DFT results

When cubic Cu2O(110) on a hexagonal CaIn2P2(10-10) substrate is calculated with r2SCAN+rVV10 with HSE06 band edges, the valence offset (film less substrate) is -1.47 eV and the conduction offset (film less substrate) is -0.663 eV.